We ran r2SCAN+rVV10 on a short-circuited TiN(111)/AlN(0001)/TiN(111) capacitor with a wurtzite film and Ti-terminated electrodes (8 cation planes thick, rock-salt TiN strained to fit the film, abrupt single-domain model, with 1/3 N added for each outermost cation at its top interface, polarized toward the top interface) (remark: not checked against measurements) and found that its E_⊥ in the film (normal to the film plane, negative if opposing P) is 5.2 MV/cm.
We ran PBEsol on r2SCAN+rVV10 geometries on a shorted capacitor of polar (Pca21) ZrO2 (111) between Ru(0001) electrodes (6 cation planes thick, hcp Ru strained to fit the film, abrupt single-domain model, polarization counted from cubic fluorite, with 1/2 N added for each outermost cation at its top interface, polarized away from the top interface) (remark: not checked against measurements) and found that its E_⊥ in the film (normal to the film plane, negative if opposing P) is -0.2 MV/cm.
When a zero-bias MIM junction of FE Hf0.5Zr0.5O2(001) (Pca2_1) with Mo(110) on both sides (8 cation planes thick, ordered alloy, bcc Mo strained to fit the film, abrupt single-domain model, polarization counted from cubic fluorite, with Mg in place of all the outermost cations and 1 O removed for each outermost cation at its top interface, polarized toward the top interface) is calculated with RPBE on r2SCAN+rVV10 geometries (remark: not checked against measurements; the film became distorted at an interface), the E_⊥ in the film (normal to the film plane, negative if opposing P) is 4.0 MV/cm.
We ran LDA on r2SCAN+rVV10 geometries on a zero-bias MIM junction of FE HfO2(001) (Pca2_1) with Pt(111) on both sides (single-domain slab with 8 cation planes, fcc platinum strained to fit it, atomically abrupt interfaces, polarization measured from the cubic fluorite structure) (remark: not checked against measurements; the electrode is strained by up to 6.2%; an electrode reconstructed) and found that its E_⊥ in the film (normal to the film plane, negative if opposing P) is 3.0 MV/cm.
When a tetragonal BaTiO3(001) thin film (space group P4mm) with platinum (001) top and bottom electrodes shorted together (17 cation planes thick, ending in TiO2, fcc Pt strained to fit the film, abrupt single-domain model, with Sn in place of all the outermost cations at its top interface, polarized toward the top interface, reached by spontaneous reversal from the opposite polarity) is calculated with RPBE on r2SCAN+rVV10 geometries (remark: not checked against measurements), the E_⊥ in the film (normal to the film plane, negative if opposing P) is 2.9 MV/cm.
We ran LDA on r2SCAN+rVV10 geometries on a short-circuited RhAl(001)/Ga0.67Sc0.33N(0001)/RhAl(001) capacitor with a wurtzite film and Rh-terminated electrodes (8 cation layers, cation-ordered alloy with the minority species in zigzag chains, CsCl-structured RhAl strained into lattice match with the film, sharp-interface monodomain model) (remark: not checked against measurements) and found that its E_⊥ in the film (normal to the film plane, negative if opposing P) is -2.5 MV/cm.
When the short-circuited RuO2(100)/Pca2_1-Hf0.5Zr0.5O2(001)/RuO2(100) heterostructure with each electrode terminated by its O plane (8 cation planes thick, ordered alloy, rutile RuO2 strained to fit the film, abrupt single-domain model, polarization counted from cubic fluorite, with 1 O removed for each outermost cation at its top interface, polarized away from the top interface) is calculated with r2SCAN+rVV10 (remark: not checked against measurements; an electrode reconstructed; sensitive to spin), the E_⊥ in the film (normal to the film plane, negative if opposing P) is -2.3 MV/cm.
We ran RPBE on r2SCAN+rVV10 geometries on a metal-ferroelectric-metal stack of (111)-oriented Pca2_1 ZrO2 and V(111) electrodes at zero bias (6-cation-plane slab, vanadium in the bcc structure strained in plane to fit the ferroelectric, abrupt interfaces, no domain walls, polarization taken relative to the cubic CaF2-type phase) (remark: not checked against measurements; an electrode reconstructed) and found that its E_⊥ in the film (normal to the film plane, negative if opposing P) is 1.0 MV/cm.
We ran LDA on r2SCAN+rVV10 geometries on a metal-ferroelectric-metal stack of (111)-oriented Pca2_1 Hf0.5Zr0.5O2 and Rh(111) electrodes at zero bias (6 cation planes thick, ordered alloy, fcc Rh strained to fit the film, abrupt single-domain model, polarization counted from cubic fluorite, with 1/2 F added for each outermost cation at its top interface, polarized toward the top interface) (remark: not checked against measurements; rough, as the potential in the film isn't linear; the film became distorted at an interface) and found that its E_⊥ in the film (normal to the film plane, negative if opposing P) is 1.6 MV/cm.
When a shorted capacitor of tetragonal (P4mm) KNbO3 (001) between Au(001) electrodes (16 cation planes thick, ending in NbO2 below and KO above, fcc Au strained to fit the film, abrupt single-domain model, polarized toward the top interface) is calculated with LDA on r2SCAN+rVV10 geometries (remark: not checked against measurements; sensitive to the k-mesh; a band edge is near the Fermi level in r2SCAN+rVV10, so carriers may spill into the film), the E_⊥ in the film (normal to the film plane, negative if opposing P) is 3.4 MV/cm.
When a zero-bias MIM junction of FE ZrO2(001) (Pca2_1) with Mo(110) on both sides (8 cation planes thick, bcc Mo strained to fit the film, abrupt single-domain model, polarization counted from cubic fluorite, with 1/2 O added and 1/2 H added for each outermost cation at its top interface, polarized away from the top interface) is calculated with RPBE on r2SCAN+rVV10 geometries (remark: not checked against measurements), the E_⊥ in the film (normal to the film plane, negative if opposing P) is 0.8 MV/cm.
We ran TASK on r2SCAN+rVV10 geometries on the short-circuited HfN(111)/Pca2_1-ZrO2(001)/HfN(111) heterostructure with each electrode terminated by its N plane (8-cation-layer film, NaCl-type HfN coherently strained to it, single domain, atomically abrupt interfaces, cubic fluorite as the polarization reference) (remark: not checked against measurements; an electrode reconstructed) and found that its E_⊥ in the film (normal to the film plane, negative if opposing P) is -0.3 MV/cm.
We ran r2SCAN+rVV10 on a shorted capacitor of tetragonal (P42/nmc) ZrO2 (100) between O-ended RuO2(100) electrodes (8 cation planes thick, clamped to the polar phase's lattice, pseudocubic indices, fourfold axis in the plane along the polar phase's long axis, rutile RuO2 strained to fit the film, single domain) (remark: not checked against measurements; an electrode reconstructed; an interface reacted; sensitive to spin) and found that its strength of the electric field in the film perpendicular to its plane is 0.0 MV/cm.
When an MFM capacitor of wurtzite-structure Al0.67Sc0.33N (0001) on Mo(110) and under W(110), with the electrodes shorted (8 cation planes thick, ordered alloy with zigzag chains of the rarer cation, bcc Mo and bcc W strained to fit the film, abrupt single-domain model, polarized toward the top interface) is calculated with LDA on r2SCAN+rVV10 geometries (remark: not checked against measurements), the E_⊥ in the film (normal to the film plane, negative if opposing P) is 2.1 MV/cm.
When a shorted capacitor of polar (Pca21) Hf0.5Zr0.5O2 (001) between RuAl(110) electrodes (8 cation planes thick, ordered alloy, CsCl-type RuAl strained to fit the film, abrupt single-domain model, polarization counted from cubic fluorite, with 1/2 O removed and 1/2 N added for each outermost cation at its top interface, polarized toward the top interface) is calculated with r2SCAN+rVV10 (remark: not checked against measurements), the E_⊥ in the film (normal to the film plane, negative if opposing P) is 0.2 MV/cm.
When a zero-bias MIM junction of FE Hf0.5Zr0.5O2(001) (Pca2_1) with W(110) on both sides (8 cation planes thick, ordered alloy, bcc W strained to fit the film, single domain, polarization counted from cubic fluorite, with Ge in place of all the outermost cations at its top interface, polarized away from the top interface) is calculated with PBEsol on r2SCAN+rVV10 geometries (remark: not checked against measurements; an interface reacted), the E_⊥ in the film (normal to the film plane, negative if opposing P) is -3.6 MV/cm.
When the short-circuited IrO2(100)/Pca2_1-Hf0.5Zr0.5O2(001)/IrO2(100) heterostructure with each electrode terminated by its O plane (8 cation planes thick, ordered alloy, rutile IrO2 strained to fit the film, abrupt single-domain model, polarization counted from cubic fluorite, with 1/2 O removed for each outermost cation at its top interface, polarized toward the top interface) is calculated with PBEsol on r2SCAN+rVV10 geometries (remark: not checked against measurements; an electrode reconstructed; the film became distorted at an interface), the E_⊥ in the film (normal to the film plane, negative if opposing P) is -9.7 MV/cm.
When a short-circuited NbN(111)/Al0.86Sc0.14N(0001)/NbN(111) capacitor with a wurtzite film and Nb-terminated electrodes (8-cation-plane alloy slab with ordered zigzag chains of the minor cation, NbN in the NaCl structure epitaxially strained to the slab, atomically abrupt contacts, no domain walls) is calculated with TASK on r2SCAN+rVV10 geometries (remark: not checked against measurements), the E_⊥ in the film (normal to the film plane, negative if opposing P) is 6.6 MV/cm.
We ran RPBE on r2SCAN+rVV10 geometries on a shorted capacitor of tetragonal (P4mm) PbTiO3 (001) between Au(001) electrodes (16 cation planes thick, ending in TiO2 below and PbO above, fcc Au strained to fit the film, abrupt single-domain model, polarized toward the top interface) (remark: not checked against measurements; the electrode is strained by up to 5.7%; a band edge may be pinned at the Fermi level) and found that its E_⊥ in the film (normal to the film plane, negative if opposing P) is -2.5 MV/cm.
We ran PBEsol on r2SCAN+rVV10 geometries on a wurtzite Al0.86Sc0.14N(0001) capacitor with short-circuited Al(111) electrodes (thickness 8 cation planes, cation-ordered alloy (zigzag chains of the less abundant cation), fcc-Al strained in plane to the ferroelectric, atomically sharp interfaces, monodomain) (remark: not checked against measurements; an electrode reconstructed) and found that its E_⊥ in the film (normal to the film plane, negative if opposing P) is 1.3 MV/cm.
When a zero-bias MIM junction of FE ZrO2(001) (Pca2_1) with Zr(0001) on both sides (8-cation-layer monodomain film, sharp interfaces, hcp Zr electrodes strained to the film lattice, P referenced to cubic fluorite) is calculated with PBEsol on r2SCAN+rVV10 geometries (remark: not checked against measurements; the electrode is strained by up to 6.2%; an electrode reconstructed), the E_⊥ in the film (normal to the film plane, negative if opposing P) is -0.8 MV/cm.
When a zero-bias MIM junction of FE ZrO2(001) (Pca2_1) with W(110) on both sides (8 cation planes thick, bcc W strained to fit the film, abrupt single-domain model, polarization counted from cubic fluorite, with 1/2 F added for each outermost cation at its top interface, polarized away from the top interface) is calculated with TASK on r2SCAN+rVV10 geometries (remark: not checked against measurements), the E_⊥ in the film (normal to the film plane, negative if opposing P) is 3.7 MV/cm.
When a wurtzite Al0.67Sc0.33N(0001) capacitor with short-circuited Pd(001) electrodes (thickness 8 cation planes, cation-ordered alloy (zigzag chains of the less abundant cation), fcc-Pd strained in plane to the ferroelectric, atomically sharp interfaces, monodomain) is calculated with r2SCAN+rVV10 (remark: not checked against measurements; the electrode is strained by up to 6.7%; an electrode reconstructed), the E_⊥ in the film (normal to the film plane, negative if opposing P) is -3.2 MV/cm.
We ran r2SCAN+rVV10 on the bottom Mo(110) / wurtzite Al0.67Sc0.33N (0001) / top Al(111) capacitor at short circuit (8 cation planes thick, ordered alloy with zigzag chains of the rarer cation, bcc Mo and fcc Al strained to fit the film, abrupt single-domain model, polarized away from the top interface) (remark: not checked against measurements; an electrode reconstructed) and found that its E_⊥ in the film (normal to the film plane, negative if opposing P) is 2.6 MV/cm.